| compound | system | method | remark | standard deviation over sites of the formation energy (charge -1) [eV] |
|---|---|---|---|---|
| hydrogen interstitial (H_i) in amorphous InGaZnO$_{4}$ | Fermi level at the conduction band minimum, against ½H2 | HISS | a learned potential made the glass; not checked against measurements; some of its traps are shallow in r2SCAN, and may ionise in a larger cell | 0.40 |